DFT results

SbGaCl6 (C2)
functional: r2SCAN+D3(BJ)
CBM effective mass: 1.33 m₀

rhombohedral CaCdPH (R$\bar{3}$m), on the lattice of CaZnPH
functional: GGA-PBEsol
remark: doubtful: the gap is so narrow that the bands may be inverted
CBM effective mass: 0.51 m₀

CaMgTi4O10 (Amm2), -0.5% uniaxial strain along [001]
functional: r²SCAN
remark: doubtful
CBM effective mass: 1.35 m₀

rhombohedral sodium bismuth titanium oxide (NaBiTi$_{2}$O$_{6}$) (R3), -1.2% biaxial strain in the (0001) plane
functional: GGA-PBEsol
CBM effective mass: 1.38 m₀

monoclinic TiSn$_{2}$S$_{4}$Se$_{2}$ (C2/m)
functional: r2SCAN+rVV10
remark: doubtful: the gap is so narrow that the bands may be inverted
CBM effective mass: 0.71 m₀

trigonal CdTiSeO$_{6}$ (P$\bar{3}$1c)
functional: GGA-PBEsol
CBM effective mass: 0.51 m₀

monoclinic As$_{2}$OS$_{2}$ (C2/m)
functional: rev-vdW-DF2
CBM effective mass: 0.43 m₀

BaAl2TiO6 (P4/mmm), on the lattice of BaAl2HfO6
functional: GGA-PBEsol
CBM effective mass: 0.93 m₀

tetragonal TiGeO$_{4}$ (I$\bar{4}$)
functional: GGA-PBEsol
CBM effective mass: 2.05 m₀

C10H16N2Se2 (P-1), at 1 GPa
functional: r2SCAN+D3(BJ)
remark: doubtful
CBM effective mass: 2.31 m₀

orthorhombic In$_{2}$O$_{2}$ClBr (Pmm2)
functional: rev-vdW-DF2
CBM effective mass: 0.28 m₀

tetragonal sodium titanium tungsten nitride (Na$_{2}$TiWN$_{4}$) (I$\bar{4}$)
functional: GGA-PBEsol
remark: doubtful
CBM effective mass: 0.85 m₀